* amorphous form of InGaZnO4, Ga atom (bonded to 5 O; 3.92 Å from the defect) at an O vacancy (charge +2; the missing O was bonded to 2 In and 1 Ga; nearest metals In at 2.3 Å, Ga at 2.9 Å, In at 3.0 Å, Ga at 3.7 Å and Ga at 3.8 Å): HSE06 on r²SCAN geometries (remark: such values missed their lab check; a learned potential made the glass) ⁷¹Ga QCC (C_Q) 18.7 MHz
* monoclinic Al3YN4 [Cm, no. 8], P(Al) center, an ordered alloy, on the 2a site with 4 N neighbours at a mean 1.96 Å: r²SCAN with HSE06 band edges (remark: a charge may not be stable; the host's gap may be too narrow) transition level (+2/0) above Ev 2.53 eV, transition level (+2/0) below Ec 1.18 eV, transition level (0/−2) above Ev 3.32 eV, transition level (0/−2) below Ec 0.39 eV, triple acceptor level (−2/−3) above Ev 3.46 eV, triple acceptor level (−2/−3) below Ec 0.25 eV